HSEsol predicts that a 2D form of Si (elemental silicon) has a work function Φ of 4.69 eV.
LDA predicts that the (001) surface of TiB (Pnma) (9.1 Å film) has a work function Φ of 3.90 eV.
r²SCAN gives the (11-20) trigonal LaY surface (P3m1, #156) (3.7 Å thick) (remark: doubtful: this method may have relaxed the cell to another structure than the given one) a work function Φ of 2.62 eV.
PBEsol predicts that the (100) tetragonal CaPd2As2 surface (I4/mmm, #139) (8.6 Å thick) has a work function Φ of 4.19 eV.